Computed values

Gd2O2Te (gadolinium oxytelluride) (space group No. 139), (101) surface plane, slab thickness = 3.7 Å; PBEsol+SOC; valence band maximum below the vacuum level 3.43 eV